Calculated properties

Be$_9$BO$_9$N [P3m1, no. 156] by r²SCAN → volume 6.7 Å³/atom